DFT results

r2SCAN meta-GGA run on rutile TiO₂ in P4₂/mnm, No. 136, substitutional bismuth on the titanium site finished: shortest Bi–O bond length, q = +1 = 2.06 Å, Δr(Bi) from the lattice site, q = +1 = 0.00 Å, shortest Bi–O bond length, q = -1 = 2.19 Å, Δr(Bi) from the lattice site, q = -1 = 0.00 Å